{"compound": "NiPtAl4", "space_group": "#141", "method": "DFT (r2SCAN)", "net magnetic moment μ [Bohr magnetons per atom]": 0.00}
{"compound": "KMn2AsS", "space_group": "#62", "method": "DFT (r2SCAN)", "net magnetic moment μ [Bohr magnetons per atom]": 0.00}